First-principles data

ordered Zr0.5Ti0.5H2 (C2/m) (-3% biaxial strain in the (001) plane) was studied in RPBE, where its density of states at the Fermi level equals 0.307 states/eV per atom.

C2CrTa (R-3m) was studied in SCAN, where its density of states at the Fermi level equals 0.346 states/eV per atom, its mean Fermi velocity equals 5.242 10⁵ m/s, its spin polarisation near the Fermi level equals 31.13 % and its largest spin moment on one atom equals 2.346 μB.

Within PBE, B4FeNi3 (Pm) is found to have a density of states at the Fermi level of 0.410 states/eV per atom, a spin polarisation near the Fermi level of -10.03 % and a largest spin moment on one atom of 0.767 μB.

Within r2SCAN+rVV10+SOC, PdPtGeSi (Pm) (at 2.5 GPa) is found to have a density of states at the Fermi level of 0.246 states/eV per atom.

O4TaV (Cmmm) was studied in PBE, where its density of states at the Fermi level equals 0.475 states/eV per atom, its spin polarisation near the Fermi level equals 96.01 % and its largest spin moment on one atom equals 1.755 μB.

Ba2NbZrO6 (P4/mmm) (-3% biaxial strain in the (100) plane) was studied in PBEsol, where its density of states at the Fermi level equals 0.191 states/eV per atom and its mean in-plane stress, positive in tension equals -13.10 GPa.

Within PBE, NbO6Pb2Ti (P4/mmm) is found to have a density of states at the Fermi level of 0.255 states/eV per atom and a spin polarisation near the Fermi level of 3.90 %.

Hg3Sn (C2/m) was studied in PBE (remark: doubtful), where its density of states at the Fermi level equals 0.290 states/eV per atom.